Computed values

formula  system  functional  remark  result
H at the Σ11 (113)[1-10] symmetric tilt grain boundary in fcc Ir  1.17 solute atoms per nm²  RPBE  the same calculation in r2SCAN missed its lab check  most negative segregation energy among the sites, from the most stable site in bulk Ir (negative = attractive) -0.39 eV
adsorbed Nb atom on the Si termination of C40 NbSi2(10-10)  as-cleaved surface cell kept, top atoms shifted to the lowest minimum found  DFT-r2SCAN  not checked against measurements; its lowest form is Nb on Si's site plus Si adatom; a lower path may exist; uses lower magnetic states in which it wasn't relaxed  Vineyard prefactor for hopping across [010] 40 THz; abs(ν‡), imaginary mode at the transition state, across [010] 3.5 THz